Crystal  Symmetry  Method  Remark  Result
orthorhombic NbSbS4  Cmm2, orthorhombic  hybrid DFT (HSE06)  -  computed least direct gap 0.85 eV
Ca16YCu31O64  P-1  r2SCAN+U  -  net moment 0.00 μB per atom
cubic Sc4CO3  Pm-3m, cubic  DFT (r2SCAN)  -  net moment 0.00 μB per atom
orthorhombic ScCuBaTe3  Cmcm, orthorhombic  hybrid DFT (HSE06)  -  computed band gap 0.86 eV
trigonal Al5GaO9  P-3, trigonal  hybrid DFT (HSE06)  -  computed least direct gap 7.19 eV; computed band gap with spin-orbit coupling 7.17 eV
Pt4Bi3Sb5  R3  DFT (r2SCAN)  -  shear modulus 54 GPa; Young's modulus 138 GPa
Li2FeO4  Fd-3m  r2SCAN+rVV10  -  shear modulus 47 GPa; Young's modulus 119 GPa
HfVGe  I4/mmm  DFT (r2SCAN)  -  density 10.06 g/cm³; energy above competing phases -71 meV/atom; cohesive energy 5.66 eV/atom; states at Fermi level 0.33 per eV per atom
trigonal WSnNaCs4O3F9  P3m1, trigonal  DFT (r2SCAN)  -  density 5.01 g/cm³; energy above competing phases 1 meV/atom; cohesive energy 4.53 eV/atom
orthorhombic ZnNb2N(010) surface  Cmcm, orthorhombic  DFT (r2SCAN)  -  surface energy 1.87 J/m²
rhombohedral Ge23MoN32  R-3m, rhombohedral  r2SCANh  the magnetic order is undecided  largest atomic moment 1.07 μB; magnetisation 0.04 T
monoclinic Sn2RaO5  C2/c, monoclinic  hybrid DFT (HSE06)  -  volume 16.9 Å³ per atom
trigonal V7S8  P3_121, trigonal  DFT (r2SCAN)  -  energy of formation -1.30 eV per atom
tetragonal InPd2Ti2  P4/mbm, tetragonal  DFT (PBEsol)  -  shear modulus 41 GPa; Young's modulus 113 GPa
hexagonal BiGaCo2Fe2  P-6, hexagonal  DFT (r2SCAN)  -  shear modulus 38 GPa; Young's modulus 96 GPa
orthorhombic AlHoO3  Pnma, orthorhombic  DFT (r2SCAN)  -  hole self-trapping energy 0.47 eV; depth of the self-trapped hole's level 1.73 eV